DFT results

TcTa(100) surface (space group Pm-3m)
functional: r2SCAN
work function: 3.12 eV